RuCl4 adsorbed on Ru/Si-terminated CsCl-type RuSi(110) precovered with 4.1 N(CH3)2 per nm² (slab cell with a surface area of 0.97 nm²) was studied in rev-vdW-DF2 (remark: the surface itself rearranges; the layer rearranges into a higher form than its reference, and a lower one may exist; an adsorbed state may be short-lived), where its minimum bond length from adsorbed-species ruthenium to surface silicon equals 2.27 angstrom, its shortest ruthenium-ruthenium bond from adsorbate to surface equals 2.92 angstrom, its minimum bond length from adsorbed-species chlorine to surface ruthenium equals 2.42 angstrom and its max. Ru-Cl bond length (adsorbate) equals 2.35 angstrom.